Computed values

formula & system & functional & remark & result \\
\hline
reaction Al(Me-amd)(CH3)2* → Al(Me-amd)(CH3)* + CH3* on Al-terminated θ-CuAl2(001) & Me-amd: N,N'-dimethylacetamidinate & harmonic transition-state theory on RPBE//rev-vdW-DF2 & the barrier may be far too high, as the top wasn't joined to the reactant; no saddle, as the path falls straight to the products & log10(k_f/s⁻¹) at 200 °C 2.8; log10(k_f/s⁻¹) at 300 °C 4.3; log10(k_f/s⁻¹) at 400 °C 5.4; log10 of the reverse reaction rate per site in s⁻¹ at unit coverages and 300 °C 0.8; log10 of the reaction probability per incident gas molecule at 300 °C -17.4 \\
reaction Al(C2H5)3* → Al(C2H5)2* + C2H5* on Al/Ir-terminated IrAl(110) precovered with 3.9 C2H5 per nm² & supercell area of 1.02 nm² & harmonic transition-state theory on optB88-vdW//rev-vdW-DF2 & the same calculation in rev-vdW-DF2 missed its lab check on clean surfaces' barriers; an adsorbed state may be short-lived; it may split as it lands; may be too fast, as any rise to the separated fragments isn't counted & log10(k_f/s⁻¹) at 200 °C 8.8; log10(k_f/s⁻¹) at 300 °C 9.4; log10(k_f/s⁻¹) at 400 °C 9.8 \\
HfHF* → HfF* + H* on Hf/N-terminated HfN(100) & - & harmonic transition-state theory on RPBE//rev-vdW-DF2 & - & log10(k_f/s⁻¹) at 200 °C -0.4; log10(k_f/s⁻¹) at 300 °C 2.0; log10(k_f/s⁻¹) at 400 °C 3.7; log10 of the reverse reaction rate per site in s⁻¹ at unit coverages and 300 °C 5.5 \\
reaction of adsorbed Si2H6 with adsorbed F to give adsorbed SiH3SiH2 and adsorbed HF on Ru(0001) pre-covered with 11.8 F atoms per nm² & supercell area of 1.02 nm² & harmonic transition-state theory on optB88-vdW//rev-vdW-DF2 & the same calculation in rev-vdW-DF2 missed its lab check on clean surfaces' barriers; it may split as it lands; only an estimate, as no saddle converged & lg(k_f/s⁻¹) at 200 °C, site-normalised, unit coverages 4.5; lg(k_f/s⁻¹) at 300 °C, site-normalised, unit coverages 6.0; lg(k_f/s⁻¹) at 400 °C, site-normalised, unit coverages 7.1 \\
the reaction H2O* → OH* + H* on Mo(321) precovered with 2.7 CH2CHCH2 per nm² & 1.11 nm² cell & harmonic transition-state theory on RPBE//rev-vdW-DF2 & the layer rearranges into a higher form than its reference, and a lower one may exist & log10(k_f/s⁻¹) at 200 °C 10.8; log10(k_f/s⁻¹) at 300 °C 11.1; log10(k_f/s⁻¹) at 400 °C 11.3 \\
reaction Ir(CO)* → Ir* + CO* on Si-terminated IrSi(011) (axes b < a < c) precovered with 15.3 Si per nm² & supercell area of 1.57 nm² & harmonic transition-state theory on optB88-vdW//rev-vdW-DF2 & the same calculation in rev-vdW-DF2 missed its lab check on clean surfaces' barriers; the surface itself rearranges; the layer rearranges into a lower form than its reference; an adsorbed state may be short-lived; the barrier may be far too high, as the path may not begin at the reactant's lowest pose; the layer is metastable; only an estimate, as no saddle converged & log10(k_f/s⁻¹) at 200 °C 6.0; log10(k_f/s⁻¹) at 300 °C 7.2; log10(k_f/s⁻¹) at 400 °C 8.0 \\
the reaction SiHBr3* → SiHBr2* + Br* on Mo/Si-terminated tetragonal MoSi2(110) & - & harmonic transition-state theory on r2SCAN+rVV10//rev-vdW-DF2 & the same calculation in rev-vdW-DF2 missed its lab check on barriers; it probably has a faster way to split; the saddle is mainly another motion than the bond's breaking; further bonds break past the saddle & log10(k_f/s⁻¹) at 200 °C 9.9; log10(k_f/s⁻¹) at 300 °C 10.5; log10(k_f/s⁻¹) at 400 °C 10.9; log10 of the reverse reaction rate per site in s⁻¹ at unit coverages and 300 °C 6.6; log10 of the reaction probability per incident gas molecule at 300 °C 0.0 \\
reaction Rh(Cp)* + H* → Rh* + CpH* on Rh(211) & - & harmonic transition-state theory on RPBE//rev-vdW-DF2 & an adsorbate's ring lies on the surface, and has nearly left its metal; only an estimate, as no saddle converged & lg(k_f/s⁻¹) at 200 °C, site-normalised, unit coverages 3.9; lg(k_f/s⁻¹) at 300 °C, site-normalised, unit coverages 5.4; lg(k_f/s⁻¹) at 400 °C, site-normalised, unit coverages 6.5 \\
reaction Al(CH3CH(CH2)CH3)(Cp)* → Al(Cp)* + CH3CH(CH2)CH3* on Al/Cu-terminated η2-CuAl(001) (axes b < c < a) & - & harmonic transition-state theory on RPBE//rev-vdW-DF2 & - & log10(k_f/s⁻¹) at 200 °C 8.8; log10(k_f/s⁻¹) at 300 °C 9.5; log10(k_f/s⁻¹) at 400 °C 10.0; log10 of the reverse reaction rate per site in s⁻¹ at unit coverages and 300 °C 4.1 \\
the reaction IrCp(CO)2* → Ir(cyclo[CCHCHCHCH])(CO)2* + H* on Ir(111) precovered with 1.2 (Cp) per nm² & 1.61 nm² cell & harmonic transition-state theory on RPBE//rev-vdW-DF2 & an adsorbate's ring lies on the surface, and has nearly left its metal; may be too fast, as any rise to the separated fragments isn't counted & log10(k_f/s⁻¹) at 200 °C 6.8; log10(k_f/s⁻¹) at 300 °C 7.9; log10(k_f/s⁻¹) at 400 °C 8.8 \\
reaction SiH3CH3* → CH3* + SiH3* on Ni/Si-terminated NiSi(111) precovered with 1.9 Me-amd per nm² & 1.54 nm² cell, Me-amd: N,N'-dimethylacetamidinate & harmonic transition-state theory on r2SCAN+rVV10//rev-vdW-DF2 & the same calculation in rev-vdW-DF2 missed its lab check on clean surfaces' barriers; the barrier may be too high, as the path starts above the reactants' lowest state; the layer rearranges into a higher form than its reference, and a lower one may exist; the search may have missed a lower arrangement of the layer; only an estimate, as no saddle converged & log10(k_f/s⁻¹) at 200 °C -6.5; log10(k_f/s⁻¹) at 300 °C -3.4; log10(k_f/s⁻¹) at 400 °C -1.3; log₁₀ of the reaction probability per gas-surface collision at 300 °C, without blocking by the layer -15.4 \\
reaction Ni(CH2CHCH2)(Cp)* → Ni(CH2CCH2)(Cp)* + H* on Ni-terminated δ-Ni2Si(100) (axes b < a < c) precovered with 22.9 Ni per nm² & supercell area of 1.05 nm² & harmonic transition-state theory on optB88-vdW//rev-vdW-DF2 & the same calculation in rev-vdW-DF2 missed its lab check on clean surfaces' barriers; an adsorbate's ring lies on the surface, and has nearly left its metal; an adsorbed state may be short-lived; the program warned about an electronic state; may be too fast, as any rise to the separated fragments isn't counted & log10(k_f/s⁻¹) at 200 °C 2.4; log10(k_f/s⁻¹) at 300 °C 4.3; log10(k_f/s⁻¹) at 400 °C 5.6 \\
CH3C(C)CH2* → CH3C(C)CH* + H* on the Si-terminated Mo5Si3(110) surface & - & harmonic transition-state theory on rev-vdW-DF2 & this method missed its lab check on barriers & log10(k_f/s⁻¹) at 200 °C 1.3; log10(k_f/s⁻¹) at 300 °C 3.6; log10(k_f/s⁻¹) at 400 °C 5.1; log10 of the reverse reaction rate per site in s⁻¹ at unit coverages and 300 °C 3.5 \\
dissociation of adsorbed Si3H8 into adsorbed SiH3SiHSiH3 and H on the F-covered, Si-terminated TaSi2(10-12) surface (15.7 F nm⁻²) & supercell area of 1.53 nm² & harmonic transition-state theory on RPBE//rev-vdW-DF2 & the surface itself rearranges; the layer rearranges into a lower form than its reference; an adsorbed state may be short-lived; it may split as it lands; the layer has a lower arrangement that the search missed; counts from the reactant's rearranged layer; the top may be too high, as its layer is in a higher form than the reactant's; the search may have missed a lower arrangement of the layer; may include a further rebuilding of the surface; the reactant is unbound in this method, so this means little & log10(k_f/s⁻¹) at 200 °C -11.0; log10(k_f/s⁻¹) at 300 °C -7.0; log10(k_f/s⁻¹) at 400 °C -4.2 \\
the reaction Co(CO)(NO)* → Co(NO)* + CO* on Al/Co-terminated CoAl(110) precovered with 11.0 O per nm² & 0.91 nm² cell & harmonic transition-state theory on optB88-vdW//rev-vdW-DF2 & the same calculation in rev-vdW-DF2 missed its lab check on clean surfaces' barriers; the surface itself rearranges; the program warned about an electronic state & log10(k_f/s⁻¹) at 200 °C 8.1; log10(k_f/s⁻¹) at 300 °C 9.0; log10(k_f/s⁻¹) at 400 °C 9.7 \\
reaction SiHBr3* → SiHBr2* + Br* on Si-terminated ZrSi2(021) (axes c < a < b) & - & harmonic transition-state theory on r2SCAN+rVV10//rev-vdW-DF2 & the same calculation in rev-vdW-DF2 missed its lab check on barriers; the saddle is mainly another motion than the bond's breaking & log10(k_f/s⁻¹) at 200 °C 10.5; log10(k_f/s⁻¹) at 300 °C 10.8; log10(k_f/s⁻¹) at 400 °C 11.0; log10 of the reverse reaction rate per site in s⁻¹ at unit coverages and 300 °C -5.5; log10 of the reaction probability per incident gas molecule at 300 °C -1.9 \\
splitting of surface-bound COOH into surface-bound CO2 and one hydrogen adatom on the silicon/titanium-terminated (131) face of C54 TiSi2 (a-axis shortest, c-axis longest) & - & harmonic transition-state theory on r2SCAN+rVV10//rev-vdW-DF2 & the same calculation in rev-vdW-DF2 missed its lab check on barriers & log10(k_f/s⁻¹) at 200 °C 9.5; log10(k_f/s⁻¹) at 300 °C 10.1; log10(k_f/s⁻¹) at 400 °C 10.5; log10 of the reverse reaction rate per site in s⁻¹ at unit coverages and 300 °C 4.4 \\
step HCl* → Cl* + H* on the Si-terminated PtSi(011) surface, axes b < a < c, with a Pt precoverage of 7.6 nm⁻² & supercell area of 1.58 nm² & harmonic transition-state theory on rev-vdW-DF2 & this method missed its lab check on clean surfaces' barriers; an adsorbed state may be short-lived; the layer has a lower arrangement that the search missed; the saddle has no imaginary mode on a rigid slab & log10(k_f/s⁻¹) at 200 °C 11.8; log10(k_f/s⁻¹) at 300 °C 11.9; log10(k_f/s⁻¹) at 400 °C 11.9 \\
Co/Si-terminated CoSi2(110): SiHOC(CH3)(CHC(CH3)(O))* -> SiOC(CH3)(CHC(CH3)(O))* + H* & - & harmonic transition-state theory on r2SCAN+rVV10//rev-vdW-DF2 & the same calculation in rev-vdW-DF2 missed its lab check on barriers & log10(k_f/s⁻¹) at 200 °C 7.2; log10(k_f/s⁻¹) at 300 °C 8.3; log10(k_f/s⁻¹) at 400 °C 9.1; log10 of the reverse reaction rate per site in s⁻¹ at unit coverages and 300 °C 9.8 \\
reaction Ni(CH3CH(CH3)NC(CH3)NC(CH3)CH3)(iPr-amd)* → Ni(iPr-amd)* + CH3CH(CH3)NC(CH3)NC(CH3)CH3* on Al-terminated NiAl(100) & iPr-amd: N,N'-diisopropylacetamidinate & harmonic transition-state theory on r2SCAN+rVV10//rev-vdW-DF2 & the same calculation in rev-vdW-DF2 missed its lab check on barriers; only an estimate, as no saddle converged & log10(k_f/s⁻¹) at 200 °C 5.1; log10(k_f/s⁻¹) at 300 °C 6.4; log10(k_f/s⁻¹) at 400 °C 7.4; log10 of the reverse reaction rate per site in s⁻¹ at unit coverages and 300 °C -6.3 \\
Al/Ru-terminated RuAl(110): AlH2(N(CH3)3)* -> AlH(N(CH3)3)* + H* & - & harmonic transition-state theory on optB88-vdW//rev-vdW-DF2 & the same calculation in rev-vdW-DF2 missed its lab check on barriers & log10(k_f/s⁻¹) at 200 °C 13.0; log10(k_f/s⁻¹) at 300 °C 13.1; log10(k_f/s⁻¹) at 400 °C 13.1; log10 of the reverse reaction rate per site in s⁻¹ at unit coverages and 300 °C 12.8 \\
reaction (Cp)* → cyclo[CCHCHCHCH]* + H* on Si-terminated MnP-type RhSi(011) (axes b < a < c) precovered with 12.6 Si per nm² & supercell area of 1.58 nm² & harmonic transition-state theory on optB88-vdW//rev-vdW-DF2 & the same calculation in rev-vdW-DF2 missed its lab check on clean surfaces' barriers; the surface itself rearranges; the barrier may be too high, as the path starts above the reactants' lowest state; the search may have missed a lower arrangement of the layer & log10(k_f/s⁻¹) at 200 °C 2.3; log10(k_f/s⁻¹) at 300 °C 4.4; log10(k_f/s⁻¹) at 400 °C 5.8; log10 of the reverse reaction rate per site in s⁻¹ at unit coverages and 300 °C 0.7 \\
reaction Ta((CH3)3CN)(N(CH3)2)2(NH2)* + H* → Ta((CH3)3CN)(N(CH3)2)(NH2)* + HN(CH3)2* on N-terminated ε-TaN(10-11) & - & harmonic transition-state theory on RPBE//rev-vdW-DF2 & - & lg(k_f/s⁻¹) at 200 °C, site-normalised, unit coverages -5.1; lg(k_f/s⁻¹) at 300 °C, site-normalised, unit coverages -1.7; lg(k_f/s⁻¹) at 400 °C, site-normalised, unit coverages 0.6 \\
CH2NH2* → CH2NH* + H* on Si/Ti-terminated Ti5Si3(0001) & - & harmonic transition-state theory on rev-vdW-DF2 & this method missed its lab check on barriers; the program warned about an electronic state & log10(k_f/s⁻¹) at 200 °C 2.1; log10(k_f/s⁻¹) at 300 °C 4.0; log10(k_f/s⁻¹) at 400 °C 5.5; log10 of the reverse reaction rate per site in s⁻¹ at unit coverages and 300 °C -5.4 \\